DFT (r2SCAN) gives tetragonal Nb2W7In in P4/mmm (nonmagnetic calculation) a ΔEf of 0.04 eV per atom.
DFT (r2SCAN) gives LuAcS3 in Pnma a ΔEf of -2.45 eV per atom.